Computed values

Compound  Space group  System  Theory  ¹⁷O HFC principal value Aii (lowest in magnitude) [MHz]  Intermediate-magnitude principal value of the ¹⁷O hyperfine tensor [MHz]  Principal component of A(¹⁷O) with the largest absolute value [MHz]  Core correction A1c to the ¹⁷O Fermi-contact hyperfine coupling [MHz]
alpha-Al2O3  R-3c  Y on Al's site next to Zr on Al's site, charge 0, spin 1/2, about C3 symmetry, nucleus: O with 3 Al at 1.81 to 1.96 Å and 1 Y at 2.08 Å, 4.07 Å from the atom with the most spin, mean of 3 alike  HSE06  -0.84  -0.90  -2.83  0.28